Computed values

Ti2ZnN MAX phase was studied in MS0, where its volume per atom equals 13 Å³/atom.